{"formula": "perovskite SrTiO3 with 1 In for Ti and 1 Nb for Ti in 8 formula units", "case": "lowest arrangement found, stress-free, space group P1", "xc": "r2SCAN+rVV10", "remark": "not checked against measurements", "effective coordination number of Ti": 5.7, "largest displacement of Ti from its ideal site [Å]": 0.13, "mean bond length of Nb [Å]": 1.971, "shortest bond of Nb [Å]": 1.919, "effective coordination number of Nb": 5.9, "largest displacement of Nb from its ideal site [Å]": 0.05}
{"formula": "non-polar orthorhombic (Pbcn) HfO2 with Ti on 12.5% of the cation sites", "case": "clamped to the polar phase's (111) plane at +2% biaxial strain, in its own lowest orientation, one quasi-random Hf28Ti4O64 cell", "xc": "r2SCAN+rVV10", "effective coordination number of Ti": 5.6, "mean bond length of Ti [Å]": 1.961, "effective coordination number of Hf": 5.8, "mean bond length of Hf [Å]": 2.085, "effective coordination number of O": 2.9, "mean bond length of O [Å]": 2.066}